Simulation summary

Task: estimate the scalar-relativistic r²SCAN result for a neutral V atom interacting with a neutral Cr atom in vacuum (lowest electronic state found).
Answer: ΔE from the lowest to the next-lowest electronic configuration found at R = 1.4 Å 0.73 eV, ΔE from the lowest to the next-lowest electronic configuration found at R = 1.5 Å 0.01 eV, ΔE from the lowest to the next-lowest electronic configuration found at R = 1.6 Å 0.26 eV and ΔE from the lowest to the next-lowest electronic configuration found at R = 1.8 Å 0.55 eV

Task: estimate the PBEsol on HSE06 geometries result for the (C(Si)–Cu(i)) defect complex in alpha-quartz silicon(IV) oxide (No. 154) (charge +2, spin 1/2, about C1 symmetry).
Answer: spin population summed over all C atoms 0.00 electrons, spin population summed over all Cu atoms 0.59 electrons, spin population summed over all O atoms 0.41 electrons and spin population summed over all Si atoms 0.00 electrons

Task: estimate the RPBE ΔSCF on r²SCAN+rVV10 geometries result for a C atom (bonded to 3 F and C; C-F 1.34 to 1.35 Å, C-C 1.52 Å) of intact adsorbed hexafluoroacetylacetone (enol) on uncovered (111) face of rhodium (coverage 1.01 per nm²) (remark: not checked against measurements).
Answer: core-level C 1s binding-energy shift (relative to C bonded to 3 F and C in gaseous Hhfac, 1.32, 1.34, 1.35 and 1.54 Å from its heavy neighbours, after adding the adsorbate-free surface's work function) -2.50 eV

Task: estimate the r²SCAN+rVV10//rev-vdW-DF2 result for the reaction MoCp2Cl2* + O* → Mo(cyclo[CCHCHCHCH])CpCl2* + OH* on Mo(110) (remark: this method puts whole depositions too far uphill).
Answer: surface reaction energy ΔE, each adsorbate in its own cell -2.88 eV

Q: What does ωB97M-V/C-PCM//B3LYP-D4 give for the hydrolysis of Si(NHSiH3)2(OH)-OSiH3 (a SiON cluster model) at the Si-O bond by liquid water (3 further explicit waters, in pure water, associative path) (remark: this method missed its lab check)?
A: The activation free energy at 25 °C (largest rise from the reactants or any earlier minimum) is 95.1 kJ mol⁻¹ and the log10 k (Eyring, per bond, k in s⁻¹, 25 °C, pure water) is -3.9.

Q: What does LAK + Boltzmann transport with a constant mean free path give for Y2Ru3Ge5 (No. 72) (r2SCAN structure, axes c < a < b) (remark: not checked against measurements)?
A: The three-axis-averaged transverse orbital Δρ/ρ(0) at Bℓ = 100 T nm (ℓ the mean free path) is 7.7 %, the three-axis-averaged transverse orbital Δρ/ρ(0) at Bℓ = 1000 T nm (ℓ the mean free path) is 160 %, the three-axis-averaged longitudinal orbital magnetoresistance at Bλ = 100 T·nm is 3.3 % and the three-axis-averaged longitudinal orbital magnetoresistance at Bλ = 1000 T·nm is 30 %.

Q: What does transition-state theory on HSE06-D3(BJ)//r²SCAN+rVV10 give for the reaction O-H* + Ru(tmm)(CO)3 → O-Ru(CO)3(tmm·H)* (Ru(tmm)(CO)3 = tricarbonyl(trimethylenemethane)ruthenium) at a full inhibitor layer of aniline (bound by aniline + OH* → C6H6N* + H2O; 2.7 per nm²), less one molecule per cell, on a-TiO2 (4.1 OH/nm²) (1.46 nm² cell, gas at 10 Pa) (remark: not checked against measurements; an unconfirmed saddle; one patch of a glass that a learned potential made; the product can fall back, so it assumes a further step that takes 1 s; with estimated vibrations)?
A: The log10 of net reaction events per site per second at 150 °C, disregarding competing reactions is -4.0, the log10 of net reaction events per site per second at 250 °C, disregarding competing reactions is -5.9 and the log10 of net reaction events per site per second at 350 °C, disregarding competing reactions is -7.2.

Task: estimate the ωB97M-V//ωB97X-D3(BJ) result for the dissociative (e,2e) ionization of gas-phase Cu(O2CH) to Cu⁺ and neutral O2CH (remark: not checked against measurements).
Answer: reaction threshold energy from thermochemistry at 0 K 11.38 eV

Task: estimate the r²SCAN+rVV10 result for a free-standing ZrO2 slab (parent phase: monoclinic P21/c, orientation: (111), cation layers: 5) (in-plane lattice relaxed, with areas as cut, bare) (remark: not checked against measurements).
Answer: effective coordination number in cation layer 1 from the surface, averaged over both faces 5.6, effective coordination number in cation layer 2 from the surface, averaged over both faces 6.6 and effective coordination number in cation layer 3 from the surface, averaged over both faces 6.7

Q: What does a mean-field microkinetic model on optB88-vdW//rev-vdW-DF2 (worse than guessing on published processes) give for CoAl-on-CoAl(110) thermal ALD (Al/Co-terminated starting surface, Co(CH2CHCH2)(CO)3 pulse, then AlCl3 pulse, then H2 pulse) (doses: 10 Pa for 2 s then 100 Pa for 10 s then 100 Pa for 10 s, with 5 s purges) (remark: this model missed its lab check; growth from the precursor alone may be false; the model has no sink for the precursor's carbon, so any that stays limits growth; self-limited growth, off the film's composition, with solid Al2O3 favoured; not yet steady)?
A: The net Al loading per cycle at T = 100 °C is 0.00 atoms/nm² and the net Co loading per cycle at T = 100 °C is 0.36 atoms/nm².

Task: estimate the DFT-HSE06 result for a Si atom (bonded to 2 O at 1.64 to 1.65 Å and 2 Si at 2.32 to 2.34 Å; 0.7 Å from the defect's centre; 0.9 Å into the Si from the interface) at a regular Si-Si bond with added H (charge 0; spin moment 1 μB; 0.5 Å into the Si from the interface) in a stack of SiO2-covered Si(001) (model #3) (remark: one small model of the interface; the passivant doesn't stay bonded at the defect; the named bond stays whole, and another breaks).
Answer: ground-state IAO charge of Si 1.04 e

Q: What does DD-r²SCAN give for V(Si) in c-elemental silicon (in its lowest form at each charge)?
A: The Ω_rel for q = +1 with E_F at the valence-band maximum is -7.6 Å³, the defect relaxation volume in charge state +1 at E_F = E_CBM is -10.3 Å³, the minimum dE_f/dε over defect orientations for biaxial tensile strain in the (001) plane, q = +1, E_F at the VBM is 59 meV/%, the upper bound over defect orientations of the formation energy change per unit tensile biaxial strain in the (001) plane, charge +1, Fermi level at VBM is 59 meV/%, the dE_f/dε for uniaxial stress ∥ [110] (ε > 0 in tension, q = +1, E_F = E_VBM, min. over orientations) is -7 meV/% and the maximum strain derivative of the defect formation energy over orientations, uniaxial tension along [110], charge state +1, Fermi level at the VBM is 62 meV/%.

Task: estimate the RPBE result for the coincidence interface of Cu(111) with O-terminated α-Al2O3(0001) (matched at 13:4 surface cells, rotated by 13.9°, Al2O3 strained by -4.2% and -4.2%) (remark: the same calculation in r2SCAN missed its lab check; an idealized interface; the partner is strained, as a thick film wouldn't be; the bare oxygen-rich face may have a lower form).
Answer: W_sep (each side retains its interfacial atoms) 3.81 J m-2

Task: estimate the DFT-r2SCAN result for Sb-doped Si3Ge (P-4m2, 2.08% of Si sites substituted, 7.5×10²⁰ cm⁻³) (ordered alloy, periodic array of neutral dopants, site beside 2 Si and 2 Ge, at the undoped r2SCAN lattice, site symmetry mm2, no spin-orbit coupling) (remark: not checked against measurements; another form is close in energy, and other methods may prefer it; the sampled k-points may miss some valleys).
Answer: Fermi level position with respect to the conduction band edge (E_F − E_c) 0.392 eV

Task: estimate the r²SCAN+rVV10 result for rutile TiO2 with 1 Mg for Ti and 1 O vacancy in 8 formula units (lowest arrangement found, stress-free, space group Cm, the ideal rutile cell's axes a ≤ b) (remark: not checked against measurements; undoped rutile TiO2 comes out much too soft; includes local shifts around the defects).
Answer: average Ti polar off-centering along a 0.000 Å, mean Ti polar displacement ⟨u_b⟩ 0.000 Å, mean Ti polar displacement along the c axis 0.090 Å and P_ion (formal charges) 14.5 μC cm⁻²

Q: What does HSE06 (partly with r²SCAN force constants) + T-matrix and Boltzmann transport give for an erbium dopant on an indium site in cubic indium oxide (indium site of C2 point symmetry, uncharged defect) (remark: the same calculation in r2SCAN missed its lab check)?
A: The defect density threshold for 10% suppression of κ_ph at T = 300 K is 3e+20 per cm³.